compound; system; functional; remark; orientationally averaged static dielectric constant, clamped cell; out-of-plane static permittivity at fixed strain, long axis along the film normal and twofold axis in plane; average ion-clamped dielectric constant ε_∞; smallest principal component of the clamped static dielectric tensor; ε_2^S (static, ε_1^S ≤ ε_2^S ≤ ε_3^S, principal values); greatest principal value of the static relative permittivity tensor at zero strain change
P21/c Hf0.5Zr0.5O2 with 6.25% of the cations replaced by Ba, charge-balanced by O vacancies at 3.12% site concentration; film constrained in plane to the (001) net of the polar phase, biaxially strained by 0%, own lowest-energy orientation, alloy modeled by one Hf15Zr15Ba2O62 SQS; r2SCAN+rVV10; not checked against measurements; 19.0; 16.5; 4.72; 15.8; 20.4; 20.8